With collision-limit rate theory on ωB97M-V//ωB97X-D3(BJ), we obtain for the homogeneous gas reaction in which Zr(CH3)F3 and Al(CH3)3 swap ligands to yield Zr(CH3)2F2 and Al(CH3)2F (remark: not checked against measurements; no saddle was found, and the real rate may be far lower; the pair may be trapped as a complex) an upper bound on log₁₀(k_∞/k_coll) at 100 °C of -2.6, an upper bound on log₁₀(k_∞/k_coll) at 200 °C of -1.8, an upper bound on log₁₀(k_∞/k_coll) at 300 °C of -1.3 and an upper bound on log₁₀(k_∞/k_coll) at 400 °C of -1.0.

With rev-vdW-DF2, we obtain for the band of the N-H stretch of weakly hydrogen-bonded NH bonded to two Si (one mode per cell) at the reacting site after the step N-H* + Ru(EtCp)(dmpd) → N-Ru(EtCp)* + Hdmpd (dmpd = 2,4-dimethylpentadienyl) on β-Si3N4(0001) (NH2: 6.0 nm⁻², NH: 6.0 nm⁻²) (slab model with a cell area of 1.5 nm²) (remark: not checked against measurements; the product may have lower forms) an IR intensity per cell with the field normal to the surface of 8.1 km/mol.